Computed values

We ran GGA-PBEsol on AgAuS (Fddd) (-1.2% biaxial strain in the (001) plane) and found that its maximum first-shell S–neighbour separation r_max is 2.309 Å and its lattice strain Δd/d0 of the (001) planes is 2.218 %.
When LiZr2S4 (C2/m) (-3.6% biaxial strain in the (100) plane) is calculated with r²SCAN, the maximum first-shell S–neighbour separation r_max is 2.591 Å and the lattice strain Δd/d0 of the (100) planes is 1.718 %.
We ran GGA-PBEsol on Cu2BiS3 (P2_1/c) (+1.5% uniaxial strain along [100]) and found that its maximum first-shell S–neighbour separation r_max is 2.281 Å and its average Poisson strain is -0.472 %.
We ran GGA-PBEsol on CsTlP2S6 (Imm2) (-2.4% biaxial strain in the (100) plane) and found that its maximum first-shell S–neighbour separation r_max is 2.143 Å and its lattice strain Δd/d0 of the (100) planes is 0.798 %.
When Cd3Zn3STe5 (Cm) (-0.5% biaxial strain in the (001) plane) is calculated with GGA-PBEsol, the maximum first-shell S–neighbour separation r_max is 2.547 Å and the lattice strain Δd/d0 of the (001) planes is 0.345 %.
When Sn4Ge4Te9S3 (P1) (-4.5% uniaxial strain along [100]) is calculated with rVV10, the maximum first-shell S–neighbour separation r_max is 2.289 Å and the average Poisson strain is 1.661 %.
When HfPtS4 (P2/m) (-1.2% biaxial strain in the (100) plane) is calculated with PBE+D3(BJ), the maximum first-shell S–neighbour separation r_max is 2.527 Å and the lattice strain Δd/d0 of the (100) planes is 1.021 %.
We ran GGA-PBEsol on Pb2SnS2Se (Imm2) (+3% biaxial strain in the (001) plane) and found that its maximum first-shell S–neighbour separation r_max is 3.053 Å and its lattice strain Δd/d0 of the (001) planes is -2.152 %.
When AgInSeS (I2_12_12_1) (-1% biaxial strain in the (010) plane) is calculated with GGA-PBE, the maximum first-shell S–neighbour separation r_max is 2.556 Å and the lattice strain Δd/d0 of the (010) planes is 1.363 %.
When V2S5 (Cmmm) is calculated with GGA-PBE, the maximum first-shell S–neighbour separation r_max is 2.422 Å.
We ran GGA-PBEsol on Mg3Se2S (Cmc2_1) and found that its maximum first-shell S–neighbour separation r_max is 2.455 Å.
When MnPS3 (C2/m) (+1.5% uniaxial strain along [010]) is calculated with r²SCAN+rVV10, the maximum first-shell S–neighbour separation r_max is 2.029 Å and the average Poisson strain is -0.307 %.